DFT results

## Mg2NF (space group I41/amd), ion: Mg, by: vacancy
the learned potential PET-MAD (on structures that it relaxed and DFT didn't) results
vacancy-mediated Mg migration barrier (MLIP): 0.56 eV
MLIP migration energy for three-dimensional vacancy-mediated Mg diffusion: 1.93 eV